DFT results

CH2 coadsorbed with acac on Ru(0001) (acac preadsorbed at 2.5 nm⁻²), 1.59 nm² cell, acac: acetylacetonate
functional: r²SCAN+rVV10//rev-vdW-DF2
remark: the same calculation in rev-vdW-DF2 missed its lab check on clean surfaces
E_form using CH4 gas and H2 gas as references: 0.54 eV

S-on-O substitution near the interface between an amorphous HfO2 overlayer and a MoS2 monolayer, 5.5 Å into the amorphous HfO2 from interface 2, at a site bonded to 3 Hf, Fermi level at the VBM of monolayer MoS2, against orthorhombic S8 and O2 molecules
functional: HSE06+D3(BJ)
remark: one site in one model; not checked against measurements
E_f (q = +3): -0.04 eV
E_f (q = +1): 3.12 eV
E_f (q = 0): 4.27 eV

Al(C2H5)F on aluminum-terminated D0₂₃-structured ZrAl3(110)
functional: rev-vdW-DF2
remark: this method missed its lab check
E_f (vs. Al(s), CH4(g), HF(g), H2(g)): -1.19 eV

atomic Al adsorbed on Al/Rh-terminated RhAl(110) precovered with 5.9 Al(CH3) per nm², cell cross-section 1.01 nm^2
functional: RPBE//rev-vdW-DF2
remark: the same calculation in rev-vdW-DF2 missed its lab check on clean surfaces
formation energy, Al(s) reference: 0.72 eV
change in adsorbate binding energy from the clean surface (positive = weakened, negative = strengthened): 1.09 eV

carbon substituted for silicon near the interface of SiO2 with the (1-100) face of 4H-SiC, 5.8 Å into the amorphous SiO2 from interface 1, at a site bonded to 4 O, Fermi level at the VBM of 4H-SiC, against graphite and Si
functional: r2SCAN
remark: one site in one model; its depth differs with its charge; not checked against measurements
E_f (q = +1): 7.98 eV
E_f (q = -1): 11.16 eV

SiCl adsorbed on the Si-terminated NbSi2(10-12) surface pre-covered by 3.9 N nm⁻², cell cross-section 1.53 nm^2
functional: RPBE//rev-vdW-DF2
remark: the same calculation in rev-vdW-DF2 missed its lab check on clean surfaces; the surface itself rearranges; the layer has a lower arrangement that the search missed; the search may have missed a lower arrangement of the layer
formation energy relative to SiH4(g), HCl(g) and H2(g): -1.05 eV
change in adsorbate binding energy from the clean surface (positive = weakened, negative = strengthened): 0.11 eV

atomic H on O-precovered Rh(211) (5.6 O/nm²), cell cross-section 1.07 nm^2
functional: rev-vdW-DF2
remark: this method missed its lab check on clean surfaces; the search may have missed a lower arrangement of the layer
E_form (ref. H2(g)): -0.44 eV
change in adsorbate binding energy from the clean surface (positive = weakened, negative = strengthened): 0.13 eV

cyclo[CH(SiH2)CHCHCHCH]* on Si-terminated HfSi(210) (b < c < a setting)
functional: RPBE//rev-vdW-DF2
remark: the same calculation in rev-vdW-DF2 missed its lab check
formation energy relative to SiH4(g), CH4(g) and H2(g): 6.61 eV